{"formula": "Mg2Ni2Sc3", "case": "(110)-oriented film, about 11 Å thick, orientation given in the ordered crystal's axes, with indium in place of the outermost magnesium", "xc": "PBEsol", "density of states within about 0.2 eV of the Fermi level [states/eV per atom]": 1.012, "spin polarisation near the Fermi level [%]": 2.31, "largest spin moment on one atom [μB]": 0.145}
{"formula": "Al2BaSn2", "sg": "#129", "xc": "r2SCAN", "remark": "doubtful", "density of states within about 0.2 eV of the Fermi level [states/eV per atom]": 0.370}
{"formula": "Pd3Se", "sg": "#63", "case": "(110) face, 13.6 Å thick layer", "xc": "HISS", "density of states within about 0.2 eV of the Fermi level [states/eV per atom]": 0.364}
{"formula": "AuCaInMg", "sg": "#12", "xc": "PBEsol", "density of states within about 0.2 eV of the Fermi level [states/eV per atom]": 0.442, "shear modulus (Hill average) [GPa]": 23.84, "Young's modulus (Hill average) [GPa]": 62.50, "Poisson's ratio (Hill average)": 0.311, "longitudinal speed of sound in a polycrystal [km/s]": 3.598, "transverse speed of sound in a polycrystal [km/s]": 1.884}
{"formula": "NbW", "sg": "#227", "case": "(111) face, 7.4 Å thick layer", "xc": "HSE06", "density of states within about 0.2 eV of the Fermi level [states/eV per atom]": 0.848}
{"formula": "Ru3W", "sg": "#139", "case": "(100) face, 5.7 Å thick layer", "xc": "HSE06", "density of states within about 0.2 eV of the Fermi level [states/eV per atom]": 0.722}
{"formula": "Be2Re", "sg": "P63/mmc", "case": "(10-10) surface, 3.8 Å film", "xc": "PBEsol+SOC", "density of states within about 0.2 eV of the Fermi level [states/eV per atom]": 0.565}
{"formula": "CsCl-type CaHg", "sg": "#221", "case": "(110) face, 15.8 Å thick layer", "xc": "PBEsol", "density of states within about 0.2 eV of the Fermi level [states/eV per atom]": 0.648}
{"formula": "Co2Pt2Ni3", "sg": "R-3m", "case": "(11-20) surface, 3.9 Å film", "xc": "r²SCAN+rVV10", "density of states within about 0.2 eV of the Fermi level [states/eV per atom]": 0.941, "largest spin moment on one atom [μB]": 2.185}
{"formula": "Ba4PoI4", "sg": "C2/m", "case": "(001) surface, 10.4 Å film", "xc": "HSE06", "density of states within about 0.2 eV of the Fermi level [states/eV per atom]": 0.404}
{"formula": "AgLaZn2", "sg": "#62", "case": "(001) face, 15.3 Å thick layer", "xc": "HISS", "density of states within about 0.2 eV of the Fermi level [states/eV per atom]": 0.627}
{"formula": "Ag3Al2Au8", "sg": "#65", "case": "(010) face, 14.9 Å thick layer", "xc": "r²SCAN+SOC", "remark": "doubtful", "density of states within about 0.2 eV of the Fermi level [states/eV per atom]": 0.227}